First-principles data

| Compound | Symmetry | Theory | Shear modulus of elasticity [GPa] | Young's modulus E [GPa] |
|---|---|---|---|---|
| orthorhombic intermetallic Fe4Ni | No. 69 | r2SCAN | 55 | 149 |
| rhombohedral BiAlO3 | No. 161 | r2SCAN+rVV10 | 79 | 200 |
| trigonal As2 Se6 Sn1 Tl2 | No. 147 | r2SCAN+rVV10 | 15 | 38 |
| HfTi3N4 | R-3m | r2SCAN | 189 | 464 |
| NaInO2 | R-3m | r2SCAN+rVV10 | 66 | 165 |
| orthorhombic actinium tantalum oxide (AcTaO4) | No. 36 | r2SCAN | 72 | 186 |
| rhombohedral intermetallic Mn2Pd3CuIn2 | No. 160 | r2SCAN | 41 | 110 |
| Lu2MnSn2 | P4/mbm | r2SCAN | 46 | 114 |
| rhombohedral Sb1 Te2 Tl1 | No. 166 | r2SCAN | 20 | 50 |
| tetragonal Ge1 Li2 O5 V1 | No. 129 | r2SCAN | 56.2 | 143 |
| LiLa2OsO6 | P21/c | r2SCAN | 57 | 146 |
| fcc FeH | - | r2SCAN | 42 | 117 |
| tetragonal C1 La1 Mo2 Si2 | No. 123 | r2SCAN | 109 | 270 |
| tetragonal platinum indium arsenide (Pt5InAs) | No. 123 | r2SCAN+rVV10 | 68 | 186 |
| Y2GeAs | Cmcm | r2SCAN | 52 | 128 |
| CaAl2Se2S2 | Cccm | r2SCAN | 22 | 56 |
| tetragonal potassium aluminum hydride (K2AlH5) | No. 123 | r2SCAN | 16 | 39 |
| MnSb2O6 | P321 | r2SCAN+U | 71 | 186 |
| rhombohedral gallium aluminum oxide (GaAlO2) | No. 166 | r2SCAN | 134 | 320 |
| trigonal titanium tungsten oxide (Ti7W6O30) | No. 143 | r2SCAN | 66 | 159 |
| NaTiSe2 | R-3m | r2SCAN | 34 | 83 |
| colquiriite-type LiCaCoF6 | - | r2SCAN | 36 | 93 |
| tetragonal intermetallic Mn5FeCo4 | No. 123 | r2SCAN | 97 | 244 |
| orthorhombic titanium vanadium boride (TiVB2) | No. 38 | r2SCAN | 215 | 500 |